crystal, space group, case, method, remark, result
hexagonal MoP, P-6m2, "self-supporting film (orientation (0001), thickness 3.02 nm), 19 atomic layers thick, P-terminated top and bottom, current in the [11-20] direction at 300 K", r2SCAN, not checked against measurements, ballistic conductance per width 20.3 G₀/nm; ballistic conductance per cross-sectional area 0.521 ×10¹⁵ S/m²; ratio to the bulk's ballistic conductance per area 0.869; ratio to the bulk's conductivity (at the same constant relaxation time) 0.666
Si27C18O45H54 model of organosilicate glass (SiCOH) with a methyl-to-silicon ratio of 2:3, -, "reaction Si-CH3 + NH3 → Si-NH2 + CH4 of one molecule with one Si-CH3 bond, single typical site: bond length 1.84 Å, Si under attack with 3 O and 1 C neighbors, departing C with 3 H and 1 Si neighbors and angles to the bond of 109°, 111° and 113°", rev-vdW-DF2 on r²SCAN+rVV10 geometries, not checked against measurements; the glass is a bond-switching model, energy of the molecule beside the bond before it reacts (relative to the free gas and the empty glass) -0.27 eV